First-principles data

When vacancy-assisted Co migration in V2N [P-31m] (V-site substitutional–vacancy pair, vacancy also on the V site) is calculated with HSE06 on r2SCAN geometries (remark: a hybrid on so coarse a k-mesh is unreliable in a metal), the Co magnetic moment at the saddle point is 1.63 μB.

When Co_Mo in Mo2C [Pbcn] is calculated with optB86b-vdW on r2SCAN geometries, the magnetic moment on the Co atom is 0.0 μB.

When vacancy-assisted Co migration in Ir [Fm-3m] (substituting for Ir, as a complex with a vacant Ir site) is calculated with optB86b-vdW on r2SCAN geometries, the Co magnetic moment at the saddle point is 0.91 μB.

When vacancy-assisted Co migration in Hf [P63/mmc] (substituting for Hf, as a complex with a vacant Hf site) is calculated with DFT-r2SCAN, the magnetic moment of Co in the lowest-energy state is 1.65 μB, the defect-induced volume change upon relaxation, lowest-energy state is -17.5 Å³ and the shortest Co–Hf interatomic distance in the most stable configuration is 2.74 angstrom.

We ran DFT-r2SCAN on Co on Sc's site at the antiphase boundary on (111) in Al3Sc [Pm-3m] (with a shift of 1/2[1-10]) and found that its magnetic moment of the cobalt atom on the lattice site closest to the fault is 1.25 μB and its m_Co away from the fault (bulk-like site) is 0.69 μB.

We ran HSE06 on r2SCAN geometries on Co migration by the interstitial mechanism in WN [Pm-3m] (remark: a hybrid on so coarse a k-mesh is unreliable in a metal) and found that its Co magnetic moment at the saddle point is 1.89 μB.

We ran DFT-r2SCAN on vacancy-assisted Co migration in TiN [Fm-3m] (substituting for N, as a complex with a vacant N site) and found that its magnetic moment of Co in the lowest-energy state is 0.0 μB, its defect-induced volume change upon relaxation, lowest-energy state is 7.9 Å³ and its shortest Co–Ti interatomic distance in the most stable configuration is 2.21 angstrom.

When Co_Cd at the ISF on the (111) plane in CdTe [F-43m] (charge state 0) is calculated with DFT-r2SCAN, the magnetic moment of the cobalt atom on the lattice site closest to the fault is 2.44 μB and the m_Co away from the fault (bulk-like site) is 2.44 μB.

We ran HSE06 on r2SCAN geometries on Co migration by the vacancy mechanism in Ta2C [P-3m1] (on Ta's site, paired with a vacancy of Ta) (remark: a hybrid on so coarse a k-mesh is unreliable in a metal) and found that its magnetic moment of Co in the lowest-energy state is 2.02 μB.

We ran DFT-r2SCAN on Co_Ru at the (111) CTB in Ru [Fm-3m] and found that its magnetic moment of the cobalt atom on the lattice site closest to the fault is 1.63 μB and its m_Co away from the fault (bulk-like site) is 1.73 μB.

We ran PBEsol on r2SCAN geometries on Co_Al in CuAl2 [I4/mcm] and found that its magnetic moment on the Co atom is 0.0 μB.

When Co_Nb in Nb [Im-3m] is calculated with PBEsol on r2SCAN geometries, the magnetic moment on the Co atom is 0.0 μB.

We ran r2SCAN+rVV10 on rescaled PBEsol geometries on the Co solute atom at the (110) surface of Mo [Im-3m] (substitutional Co on a mid-terrace top-layer Mo site of unreconstructed vicinal (5 4 -1), 11.5 Å wide terraces, one Co every 8.1 Å along the [1-11] step direction) (remark: relaxed with another moment than this method's) and found that its magnetic moment on the Co atom is 1.8 μB.

We ran PBEsol on r2SCAN geometries on Co_Ta in Ta2AlC [P63/mmc] and found that its magnetic moment on the Co atom is 0.37 μB.

We ran DFT-r2SCAN on Co on Zn's site at the prismatic stacking fault on (11-20) in ZnO [P63mc] (with a shift of 1/2[1-101], charge 0) and found that its magnetic moment of the cobalt atom on the lattice site closest to the fault is 2.60 μB and its m_Co away from the fault (bulk-like site) is 2.61 μB.

When Co_i in Ti [P63/mmc] is calculated with DFT-r2SCAN, the magnetic moment on the Co atom is 0.0 μB, the relaxation volume is 12.6 Å³ and the shortest cobalt-titanium distance is 2.03 angstrom.

When vacancy-assisted Co migration in NiAl [Pm-3m] (substituting for Al, as a complex with a vacant Al site) is calculated with optB86b-vdW on r2SCAN geometries, the Co magnetic moment at the saddle point is 0.0 μB.

When Co_Si in Ti5Si3 [P63/mcm] is calculated with PBEsol on r2SCAN geometries, the magnetic moment on the Co atom is 0.0 μB.

We ran DFT-r2SCAN on Co substituting for Al at the (110) antiphase boundary in RhAl [Pm-3m] (1/2[1-11] translation, with the structure then moved off ideal parallel to the fault plane) and found that its magnetic moment of the cobalt atom on the lattice site closest to the fault is 2.16 μB and its m_Co away from the fault (bulk-like site) is 2.07 μB.

We ran RPBE on r2SCAN geometries on Co_Si in Ti3SiC2 [P63/mmc] and found that its magnetic moment on the Co atom is 0.0 μB.